DFT (r2SCAN) predicts that Ni3C (space group R-3c) has a dν/dP of the highest-wavenumber mode of 3.5 cm-1/GPa, a Grüneisen parameter of the highest-frequency mode of 1.09, a minimum Grüneisen coefficient of vibrational modes with wavenumbers of at least 50 cm-1 of -0.6 and a B_0 of 216 GPa.
DFT (r2SCAN) predicts that Ag4 Ba1 Mg6 (space group P-6m2, no. 187) has a phonon energy at 50% accumulation of the 77 K electrical resistivity of 8.6 meV.
DFT (r2SCAN) predicts that the oxygen 1s core state in rutile GeO2 (space group P4_2/mnm, no. 136) (reference: IrO2, in space group 136) has an E_B referred to the valence-band maximum (VBM) of 529.40 eV, a chemical shift of the core level of -0.60 eV, an initial-state BE shift of -2.56 eV and a core-level shift due to final-state effects of 1.96 eV.
hybrid DFT (HSE06) gives Ag1 O6 Te1 V1 (space group P-31c, no. 163) an ε_∞ of 5.66, an index of refraction (n) of 2.38, a linear birefringence of 0.378, a below-gap reflectance of 0.167 and an electronic polarisability of 16.5 Å³ per formula unit.
r2SCAN+U and HSE06 gives Ba1 O14 P4 Ti2 (space group C2/c, no. 15) a maximum polar LO phonon wavenumber of 1241 cm⁻¹.
DFT (r2SCAN) predicts that La1 O9 Sb3 (space group Cmcm, no. 63) (at 600 K) has a κ_L ∥ a (within one 100 nm grain) of 3.4 W m⁻¹ K⁻¹, a lattice thermal conductivity along the b axis within a single 100 nm grain of 2.8 W m⁻¹ K⁻¹ and a lattice thermal conductivity along the c axis within a single 100 nm grain of 2.5 W m⁻¹ K⁻¹.
r2SCAN+rVV10 predicts that Li2Te2O5 (space group P21/c) has an ω_max of 818 cm⁻¹, a highest longitudinal-optic mode frequency at the Brillouin zone centre of 818 cm⁻¹, a first moment of the normalized phonon density of states of 354 cm⁻¹, a Debye temp. (from avg. phonon frequency) of 680 K, a largest frequency gap in the phonon band structure of 10 cm⁻¹ and a vibrational zero-point energy of 65.9 meV per atom.
DFT (r2SCAN) predicts that O11 Sn4 Sr4 (space group P1, no. 1) has a largest component of the Pockels tensor of 71.1 pm/V, a largest EO figure of merit n³r of 878 pm/V and a maximum n³r/ε with ε along the applied field of 31.6 pm/V.
r2SCAN+U predicts that tetragonal rutile VO2 has a vanadium phonon band centre of 282 cm⁻¹ and an oxygen phonon band centre of 434 cm⁻¹.
r2SCAN+U predicts that Cu2 Ni1 O3 (space group Pmmn, no. 59) (remark: without LO-TO splitting) has a highest Γ-point phonon frequency of 563 cm⁻¹.
DFT (r2SCAN) predicts that B2 Bi1 O6 Sc1 (space group R-3, no. 148) (at 300 K) has a phonon frequency at 50% of cumulative κ_lat (grain size 100 nm) of 80 cm⁻¹ and a phonon frequency at 90% of cumulative κ_lat (grain size 100 nm) of 293 cm⁻¹.
DFT (r2SCAN) predicts that Al1 Ga1 O6 Te1 (space group P4_2nm, no. 102) (at 600 K) has a cubic anharmonicity of the forces at classical thermal amplitudes as a percentage of the harmonic term of 16, a percentage contribution of four-phonon processes to the scattering of heat-carrying phonons of 5 and an off-diagonal contribution to lattice thermal conductivity in percent of 6.